First-principles data

PBEsol ΔSCF on r²SCAN+rVV10 geometries run on bare RuAl(110), surface Al atom (bonded to 6 Ru and 3 Al, and to C and Mo of the adsorbate; 0.1 Å below the adsorbate-free surface's top heavy atom) beside reacted Mo(CO)6 (split into C5MoO5 (on Al and Ru) and CO (on Al and Ru)), coverage 1.00 per nm² (remark: its lab check passed, but had no case like this; other products may be lower) finished: Al 2p3/2 chemical shift referenced to the substrate's own Al 2p3/2 line = 0.67 eV
HSE06 ΔSCF on r²SCAN+rVV10 geometries run on Al2O3(0001) (α phase, clean surface), surface Al atom (bonded to 3 O and H; 0.3 Å above the adsorbate-free surface's top heavy atom) beside intact adsorbed SiHMe3, surface coverage 0.73 nm⁻² (remark: its lab check passed, but had no case like this; at best metastable, as a reacted form is lower) finished: Al 2p3/2 chemical shift referenced to the substrate's own Al 2p3/2 line = -0.06 eV
RPBE ΔSCF on r²SCAN+rVV10 geometries run on clean NiAl(110) slab, surface Al atom (bonded to 6 Ni and 4 Al, and to Ni of the adsorbate; level with the adsorbate-free surface's top heavy atom) beside reacted Ni(CO)4 (split into C3NiO3 (on Al and Ni) and CO (on Ni)), surface coverage 1.08 nm⁻² (remark: its lab check passed, but had no case like this; other products may be lower) finished: Al 2p3/2 chemical shift referenced to the substrate's own Al 2p3/2 line = 0.01 eV
HSE06 ΔSCF on r²SCAN+rVV10 geometries run on clean AlN(10-10) slab, surface Al atom (bonded to 3 N, and to O of the adsorbate; 0.1 Å above the adsorbate-free surface's top heavy atom) beside intact adsorbed CO2, surface coverage 1.08 nm⁻² (remark: its lab check passed, but had no case like this) finished: Al 2p3/2 chemical shift referenced to the substrate's own Al 2p3/2 line = 0.92 eV